{"formula": "zinc-blende MgSe", "sg": "F-43m", "case": "+3% biaxial strain in the (001) plane", "xc": "mBJ", "50th-percentile optical transition energy [eV]": 7.276}
{"formula": "TlI-type SnS", "case": "uniaxial [010] strain of +0.8%", "xc": "HSE06", "50th-percentile optical transition energy [eV]": 3.287}
{"formula": "SrO2", "sg": "Pnma", "xc": "TASK", "50th-percentile optical transition energy [eV]": 11.85}
{"formula": "W2AlInO8", "sg": "Cm", "xc": "LAK", "50th-percentile optical transition energy [eV]": 6.225}
{"formula": "Xe", "sg": "Im-3m", "xc": "r2SCAN+D4", "50th-percentile optical transition energy [eV]": 10.84}
{"formula": "BaBi2HfO6", "sg": "R3", "xc": "PBEsol", "50th-percentile optical transition energy [eV]": 5.886}
{"formula": "LuScCu2O2Se2", "sg": "P4mm", "xc": "TASK", "50th-percentile optical transition energy [eV]": 6.529}
{"formula": "In2AlGaSe4", "sg": "P1", "xc": "r2SCAN", "50th-percentile optical transition energy [eV]": 3.806}
{"formula": "HgGeS", "sg": "P3m1", "xc": "r2SCAN", "50th-percentile optical transition energy [eV]": 3.330}
{"formula": "CaWO4", "sg": "I41/a", "xc": "Hartree-Fock", "50th-percentile optical transition energy [eV]": 18.97}
{"formula": "Ba3ZnSe4", "sg": "R-3c", "case": "+1.6% uniaxial strain along [0001]", "xc": "r2SCAN", "50th-percentile optical transition energy [eV]": 5.901, "strain energy per atom [meV atom⁻¹]": 1.324, "longitudinal stress in uniaxial tension (+) or compression (−) [GPa]": 0.849}
{"formula": "RhSnS", "sg": "P21/c", "xc": "MS-PBEl", "50th-percentile optical transition energy [eV]": 2.356}
{"formula": "Ga2AlN2P", "sg": "Imm2", "case": "(010) plane strained biaxially by +0.5%", "xc": "PBEsol", "50th-percentile optical transition energy [eV]": 5.515, "strain energy per atom [meV atom⁻¹]": 0.557, "average in-plane normal stress (+ tensile, − compressive) [GPa]": 1.384}
{"formula": "ZnCN2", "sg": "R-3m", "xc": "PBEsol", "50th-percentile optical transition energy [eV]": 6.424}
{"formula": "Pb4SSe2Te", "sg": "Fmmm", "xc": "r2SCAN", "50th-percentile optical transition energy [eV]": 2.735, "energy relative to the I-4m2 ordering [meV atom⁻¹]": -7.513}
{"formula": "Ba3In2O6", "sg": "I4/mmm", "xc": "r2SCAN", "50th-percentile optical transition energy [eV]": 8.043}